Calculated properties

Q: What does r2SCAN+rVV10 give for amorphous Si73Ba21Y6 oxynitride with 60% N (remark: a learned potential made the glass)?
A: The harmonic heat capacity (500 K) is 0.636 J/(g K) and the harmonic heat capacity (600 K) is 0.673 J/(g K).